With r2SCAN meta-GGA, we obtain for Hf2TiO in Cc a Ti-site bond length averaged over the 2 nearest neighbours of 2.125 Å.